Calculated properties

Calculations on the (0 1 0) surface of lanthanum zinc silicide (La2ZnSi) (P2_1/m) (8.2 Å thin film) with DFT-r2SCAN yield a near-Fermi-level density of states (DOS, window half-width ≈ 0.2 eV) of 0.936 states/eV per atom.
Calculations on a (010)-cut slab of FePd5 intermetallic (roughly 11 Å in thickness, outermost Pd sites occupied by Pt) with DFT-PBEsol (remark: doubtful) yield a near-Fermi-level density of states (DOS, window half-width ≈ 0.2 eV) of 0.960 states/eV per atom.
With DFT-PBEsol, we obtain for Fe2PtAu intermetallic (P4/mmm) a near-Fermi-level density of states (DOS, window half-width ≈ 0.2 eV) of 0.728 states/eV per atom, a Fermi velocity averaged over the Fermi surface of 3.932 10⁵ m/s, a spin polarisation near the Fermi level of -54.29 % and a maximum spin magnetic moment on a single atom of 2.846 Bohr magnetons.
With DFT-HSE06, we obtain for the (0 1 0) surface of IrCo intermetallic (Pnma) (8.4 Å thin film) a near-Fermi-level density of states (DOS, window half-width ≈ 0.2 eV) of 0.422 states/eV per atom, a spin polarisation near the Fermi level of 4.89 % and a maximum spin magnetic moment on a single atom of 2.403 Bohr magnetons.
With WC, we obtain for the (11-20) surface of CaLaPd4Ga2 intermetallic (P-6m2) (6.5 Å thin film) (remark: doubtful) a near-Fermi-level density of states (DOS, window half-width ≈ 0.2 eV) of 0.616 states/eV per atom.
Calculations on the (010) surface of Co4Ni (Immm) (7.0 Å film) with TM yield a near-Fermi-level density of states (DOS, window half-width ≈ 0.2 eV) of 1.009 states/eV per atom, a spin polarisation near the Fermi level of -69.51 % and a maximum spin magnetic moment on a single atom of 1.875 Bohr magnetons.
With DFT-HSE06, we obtain for the (11-20) surface of PdAuSnBi intermetallic (P3m1) (8.6 Å thin film) a near-Fermi-level density of states (DOS, window half-width ≈ 0.2 eV) of 0.402 states/eV per atom.
With DFT-HSE06, we obtain for CaHfIr (P4/nmm) a near-Fermi-level density of states (DOS, window half-width ≈ 0.2 eV) of 0.863 states/eV per atom.